Computed values

When the band of the O-H stretch of OH bonded to Hf and Si (one mode per cell) at the reacting site before the step O-Hf(NEtMe)(OH)2* + H2O → O-Hf(OH)3* + HNEtMe (earlier: Hf(NEtMe)4 binds at O-H and loses NEtMe as HNEtMe, then H2O replaces the grafted group's NEtMe with OH, releasing HNEtMe (twice)) on (101)-oriented alpha-cristobalite SiO2 with 4.9 Q3 Si-OH surface sites per nm² (lateral cell size 1.6 nm²) is calculated with r²SCAN+rVV10 (remark: not checked against measurements), the infrared intensity (per cell, field normal to the surface) is 11 km/mol.